When the gas-phase H-loss channel [SbH2(NiPr2)]⁺ → [SbH(NiPr2)]⁺ + H is calculated with ωB97M-V//ωB97X-D3(BJ) (remark: not checked against measurements; the ion is at best metastable), the energy of dissociation at 0 K is 1.90 eV.

We ran DD-PBE0 on r²SCAN+rVV10 geometries on an anatase TiO2 supercell of 12 formula units with 4 Zn and 8 Sb substituting for Ti (stress-free Cm structure, most stable atomic arrangement found) (remark: not checked against measurements) and found that its theoretical bandgap is 2.8 eV.

When the etch reaction SnF4(s) + Htfac(g) → SnF3(tfac)(g) + HF(g) (tfac = trifluoroacetylacetonate) of bulk SnF4 (I4/mmm) is calculated with RPBE//r²SCAN+rVV10 (remark: only r2SCAN+rVV10 has a lab check's verdict), the energy of the overall reaction per atom removed is 0.33 eV.

When a niobium–magnesium defect pair (Nb_Hf–Mg_Hf) in monoclinic HfO2 (charge -2, spin 1/2, about C1 symmetry, nucleus: Hf with 7 O at 2.05 to 2.25 Å, 3.39 Å from the atom with the most spin) is calculated with DD-PBE0 on HSE06 geometries, the local spin population from Voronoi analysis is 0.007 electrons.

When the band of the C-C stretch of CH3 bonded to C (mixed with the rock of CH3 bonded to C; skeletal bend at C bonded to three C and N; the highest in wavenumber of 3 such; 2 modes per cell) at the reacting site before the step O-H* + O-SiH2(NHtBu)* → (O)2SiH2* + tBuNH2 (earlier: SiH2(NHtBu)2 binds at O-H and loses NHtBu as tBuNH2) on amorphous InGaZnO4 with 6.9 OH per nm² (1.2 nm² cell) is calculated with r²SCAN+rVV10 (remark: such values missed their lab check in r2SCAN+rVV10; one small patch, and a learned potential made the glass), the intensity-weighted band center in the harmonic approximation is 1242 cm⁻¹.

We ran rev-vdW-DF2 on the Si/Ti-terminated (131) surface of C54-structured TiSi2 containing one Sn-on-Si point defect at a depth of 4.6 Å (lattice parameters a < b < c) and found that its z(Sn) − z(top atoms of clean surface) is -4.53 Å, its off-site displacement of Sn is 0.05 Å, its minimum Sn–Ti interatomic distance is 2.64 Å, its minimum Sn–Si interatomic distance is 2.68 Å, its Bader net atomic charge Q(Sn) is -0.27 e and its maximum displacement of the host atoms is 0.20 Å.

When an O atom (bonded to 3 In and 1 Ga; 3.00 Å from the defect) at an O vacancy holding two H (charge +2; as one H on metal and a hydroxyl; the missing O was bonded to 2 In and 2 Ga; nearest metals Ga at 1.8 Å, In at 2.4 Å, Ga at 2.4 Å, In at 2.4 Å and Ga at 3.4 Å) in amorphous indium-gallium oxide (3:1 In:Ga) is calculated with LAK on r²SCAN geometries (remark: such values missed their lab check; a learned potential made the glass), the ¹⁷O NMR quadrupolar coupling parameter C_Q is -3.25 MHz.

We ran harmonic transition-state theory on r²SCAN+rVV10//rev-vdW-DF2 on cleavage of RuCl4* into RuCl3* and Cl* on CsCl-structured RuSi(110) with Ru/Si termination and 14.4 preadsorbed Si per nm² (simulation cell of 0.97 nm² in the surface plane) (remark: the same calculation in rev-vdW-DF2 missed its lab check on clean surfaces' barriers; the surface itself rearranges; the layer rearranges into a higher form than its reference, and a lower one may exist; an adsorbed state may be short-lived; no saddle was found on the path; may be bound too weakly, as this method favours another spin; further bonds break past the saddle) and found that its log10 of the reverse rate constant in s⁻¹ at 300 °C, per site at unit coverages is -26.1.

We ran harmonic transition-state theory on r²SCAN+rVV10//rev-vdW-DF2 on the reaction IrF* → Ir* + F* on Si-terminated IrSi(011) (axes b < a < c) precovered with 5.1 F per nm² (simulation cell of 1.57 nm² in the surface plane) (remark: the same calculation in rev-vdW-DF2 missed its lab check on clean surfaces' barriers; the surface itself rearranges) and found that its log10 of the forward rate constant in s⁻¹ at 200 °C is 6.7, its log10 of the forward rate constant in s⁻¹ at 300 °C is 7.7 and its log10 of the forward rate constant in s⁻¹ at 400 °C is 8.3.

When Be on C's site next to Mg on C's site in C (Fd-3m) (charge -1, spin 1/2, about Cs symmetry, nucleus: C with 4 C at 1.53 to 1.55 Å, 2.37 Å from the atom with the most spin) is calculated with DFT-HSE06, the smallest-magnitude principal component of the carbon-13 HFC tensor is 21.3 MHz, the A(¹³C) principal value (second largest in magnitude) is 21.7 MHz, the principal ¹³C hyperfine coupling constant of largest magnitude is 34.4 MHz and the core-polarization correction to the ¹³C Fermi-contact hyperfine coupling is -4.17 MHz.

We ran r²SCAN+rVV10 on Co substituting for Al at the coincidence interface of Al-terminated θ-CuAl2(001) with two sheets of graphene (one solute atom per 1.08 nm², matched at 3:20 surface cells, rotated by 15°, graphene strained by 3.5% and -0.4%) (remark: not checked against measurements; an idealized interface, with no sites tried inside the graphene) and found that its free-surface segregation energy from a substitutional site in bulk CuAl2 (negative if bound), solute on the CuAl2 fracture surface is -0.22 eV.

We ran rev-vdW-DF2 on gaseous Zr(C20H29)(C7H7) (C20H29 has SMILES c1c(C2CCCC2)c[c-](C2CCCC2)c1C1CCCC1, C7H7 has SMILES C1=CC=C[CH-]C=C1) (from the crystal with space group Pna21, 8 formula units per primitive cell, an ordered model of a disordered crystal) and found that its total dipole moment μ_tot is 2.70 D and its average Zr–C bond length is 2.416 Å.

We ran r²SCAN with semicore states on a Ga atom (bonded to 4 O at 1.79 to 2.01 Å) in amorphous indium-gallium oxide (2:1 In:Ga) (melt-quench model no. 3, without defects) (remark: such values missed their lab check; a learned potential made the glass) and found that its C_Q (e²qQ/h) of ⁷¹Ga is 31.1 MHz.

We ran DFT-HSE06 on a nitrogen–aluminum defect pair (N_Ge–Al_Ge) in α-Ge (at the measured lattice, charge -2, Cs symmetry, local vibrational mode: the 3rd highest of 5) (remark: the cell may be too small) and found that its harmonic vibrational frequency (64-site supercell, single k-point) is 351 cm⁻¹.

We ran PBE0-D3(BJ)//ωB97X-D3(BJ) on the gas-phase dissociative ionization e⁻ + P(NH2)(OtBu)2 → P(OtBu)2⁺ + NH2 + 2 e⁻ (remark: not checked against measurements) and found that its thermodynamic threshold (T = 0 K) is 9.37 eV.

We ran LAK ΔSCF on r²SCAN geometries on a Ga atom (neighbours O at 1.84, 1.86 and 1.89 Å; H at 1.59 Å; nearest metal Ga at 3.06 Å; 1.59 Å from the defect) at an O vacancy holding one H (charge -1; as H on metal; the missing O was bonded to 1 In and 3 Ga; nearest metals Ga at 1.8 Å, Ga at 2.0 Å, In at 2.5 Å, Ga at 2.5 Å and Ga at 3.1 Å) in a-In–Ga–Zn–O with cation ratio In:Ga:Zn = 1:4:1 (remark: not checked against measurements; a learned potential made the glass; metals trap two of the electrons, and in HSE06 such forms are almost never as stable as charge +1; without the cell's charged background, about 0.2 eV higher per unit of positive charge) and found that its Ga 2p core-level binding energy shift relative to the Ga average in the defect-free film is -0.09 eV.

We ran RPBE on vanadium solute at the Σ3[1-10](112) symmetrical tilt grain boundary in body-centered cubic molybdenum (1 solute atom per 0.73 nm²) (remark: the same calculation in r2SCAN missed its lab check) and found that its lowest segregation energy, referenced to a substitutional site in bulk Mo (negative values favour segregation) is 0.10 eV.

When an ordered monolayer of the carboxylic acid C7HF5O2 (R-COOH → RCOO* + ½ H2, R = pentafluorophenyl) on bare RuAl(110) (3.19 molecules per nm², 2 per cell) is calculated with BEEF-vdW on rev-vdW-DF2 geometries (remark: not checked against measurements; r2SCAN+rVV10's magnetism here may be an artefact), the reaction energy per molecule relative to the uncoated surface and gas-phase molecules (negative = favorable) is -1.50 eV and the work function Φ of the uncoated substrate is 4.91 eV.

We ran PBEsol on rescaled r²SCAN geometries on an unsupported 1.13-nm-thick nanosheet with (110) faces, made of cubic CoSi2 (Fm-3m, No. 225) (6 atomic layers thick, top surface covered by an ordered nitrogen overlayer at 5 atoms nm⁻², T = 300 K, current ∥ [1-10]) (remark: not checked against measurements) and found that its Sharvin conductance per unit width is 7.19 G₀/nm, its ballistic conductance per unit cross-sectional area is 0.494 ×10¹⁵ S/m², its conductance per unit cross section relative to bulk in the ballistic limit is 0.615, its conductivity relative to bulk at the same constant relaxation time is 0.371 and its G_bal/G_bal,clean along the same crystal direction is 0.756.

When one impact of a neutral 15 eV Ar atom on reconstructed bare β-Si3N4(0001) (θ = 0°, aim point 0.1 Å from the topmost Si, impact parameter 0.10 Å to an Si 0.6 Å below the top and 1.66 Å to an N at the top, T = 0 K, depth positive below the host's top atom, negative above) is calculated with r²SCAN molecular dynamics (remark: one trajectory, not a mean), the projectile depth at 68 fs is -1.40 Å, the projectile depth at 87.8 fs is -2.03 Å, the projectile depth at 106.7 fs is -2.64 Å and the projectile depth at 125.1 fs is -3.23 Å.

We ran r²SCAN on HSE06 geometries on substitutional titanium on the aluminum site (Ti_Al) in 2H-AlN (charge 0, spin 1/2, about Cs symmetry, nucleus: Ti with 4 N at 1.96 to 2.06 Å, part of the defect and with the most spin) (remark: transition-metal guests' couplings missed their lab check; the orbital term is left out, and may be large; in a test radical the isotropic part was over 25% off the all-electron value) and found that its dipolar hyperfine constant T for ⁴⁷Ti (A∥ = a_iso + 2T) is 14.6 MHz.

We ran DFT-PBEsol on layered hexagonal phase of ZnS with a calcium cation fraction of 16.7%, constrained to stay flat (fully relaxed, single Zn40Ca8S48 SQS) (remark: not checked against measurements) and found that its lattice parameter a is 4.073 Å and its unit-cell parameter c is 5.632 Å.

When a nitrogen–aluminum defect pair (N_O–Al_In) in bixbyite In2O3 (Ia-3, No. 206) (charge 0, C1 symmetry, local vibrational mode: the 3rd highest of 3, in a phonon gap) is calculated with PBEsol at r²SCAN's lattice (remark: its lab check passed, but had no case like this), the vibrational frequency in the harmonic approximation is 265 cm⁻¹.

We ran HSE06 on r²SCAN geometries on Na-doped ZnTe (F-43m, 6.25% of Zn sites substituted, 1.1×10²¹ cm⁻³) (neutral dopants in a periodic supercell, lattice constants fixed at the undoped r2SCAN+rVV10 values, without SOC) (remark: not checked against measurements) and found that its Ec(L) − E_CBM in the undoped host is 0.398 eV and its doping-induced shift of the L valley relative to the conduction band edge is -0.015 eV.